Calculated properties

When Pt3S4Se6V2 in No. 156 is calculated with rev-vdW-DF2, the density of states within about 0.4 eV of the Fermi level is 0.488 states/eV per atom, the spin polarisation near the Fermi level is 64.71 % and the largest spin moment on one atom is 1.328 μB.